First-principles data

GGA-PBEsol run on NiMgGe (space group P4/nmm) finished: electronic DOS in a window of about ±0.2 eV centered on the Fermi energy = 0.577 states/eV per atom, direction-averaged Drude plasma frequency = 5.800 eV, ħω_p,ab = 5.943 eV, Drude ħω_p (c-axis component) = 5.504 eV, bulk resistivity × MFP, directional mean = 8.977 10⁻¹⁶ Ω m², resistivity–mean free path product in the basal plane = 8.194 10⁻¹⁶ Ω m²
HSE run on NaCl-type GaTe, uniaxial [111] strain of -1% finished: electronic DOS in a window of about ±0.2 eV centered on the Fermi energy = 0.388 states/eV per atom, mean carrier speed at the Fermi energy = 11.61 10⁵ m/s, E_strained − E_unstrained = -0.282 meV/atom, applied uniaxial stress (σ > 0 for tension) = 0.138 GPa